Computed values

amorphous In-Zn-O with In:Zn = 1:1, O atom (bonded to 2 In and 1 Zn; 2.89 Å from the defect) at an O vacancy holding two H (charge +2; as one H on metal and a hydroxyl; the missing O was bonded to 3 In; nearest metals In at 1.9 Å, In at 2.3 Å, In at 2.7 Å, Zn at 3.3 Å and Zn at 3.4 Å) by LAK on r2SCAN geometries (remark: such values missed their lab check; a learned potential made the glass; includes a lasting rearrangement of the glass) -> ¹⁷O C_Q 4.62 MHz
amorphous oxide with a metal composition of In:Ga:Zn = 2:1:3, O atom (bonded to 4 In; 2.71 Å from the defect) at an O vacancy holding one H (charge -1; as H on metal; the missing O was bonded to 2 In and 2 Zn; nearest metals In at 2.2 Å, In at 2.3 Å, Zn at 2.4 Å, Ga at 2.9 Å and Zn at 3.0 Å) by r2SCAN (remark: such values missed their lab check; a learned potential made the glass; it may ionize in a larger cell; metals trap two of the electrons, and in HSE06 such forms are almost never as stable as charge +1; the sign means little, as η is near 1) -> ¹⁷O C_Q 2.27 MHz, EFG asymmetry parameter η 0.99